{"formula": "Ba2Bi3", "sg": "Immm, #71", "xc": "r2SCAN meta-GGA", "density ρ [g/cm3]": 7.61, "formation energy with respect to competing phases [meV per atom]": -10, "E_coh per atom [eV/atom]": 3.11, "total DOS at the Fermi energy [per eV per atom]": 0.46}
{"formula": "Ba3Sn2O7", "sg": "I4/mmm", "xc": "r2SCAN meta-GGA", "bulk modulus K [GPa]": 125}
{"formula": "CaO6PbTi2", "sg": "Amm2, #38", "xc": "Boltzmann equation in the hybrid HSE06", "relative weight of the Wigner coherence term in κ_lat at room temperature (BTE with the HSE06 hybrid functional) [%]": 13.78, "κL,max/κL,min at room temperature (HSE06, BTE)": 1.84, "smallest principal value of the HSE06 BTE lattice thermal conductivity tensor at room temperature [W/mK]": 2.68, "average fractional linewidth Γ/ω at room temperature from the HSE06 phonon BTE [%]": 3.12, "orientation-averaged phonon thermal conductivity at room temperature calculated with the HSE06 hybrid functional [W/mK]": 3.94}
{"formula": "CeO5V2", "sg": "Cmcm, #63", "case": "(011) surface plane", "xc": "r2SCAN meta-GGA", "vacuum work function [eV]": 4.41}